With HSE06-D3(BJ)//r²SCAN+rVV10 with a CCSD(T) cluster correction, we obtain for the reaction Si-O-H* + SiCl4 → Si-O-SiCl3* + HCl (next cycle's ligand exchange; following O-H* + SiCl4 → O-SiCl3* + HCl and then O-SiCl3* + H2O → O-SiCl2(OH)* + HCl and then O-SiCl2(OH)* + H2O → O-SiCl(OH)2* + HCl and then O-SiCl(OH)2* + H2O → O-Si(OH)3* + HCl; the grafted Si is bonded to one O of the surface) on α-cristobalite SiO2(101) with a single-silanol surface concentration of 4.9 × 10¹⁴ cm⁻² (1.63 nm² cell) (remark: r2SCAN+rVV10 missed its lab check on barriers; a higher saddle may lie on the way) an activation barrier (from the adsorbed state) of 1.04 eV, a transition-state energy (relative to the separated reactants) of 0.54 eV, a reverse barrier (from the adsorbed products) of 1.21 eV and an overall barrier (largest rise from any state to a later one, desorption included) of 1.04 eV.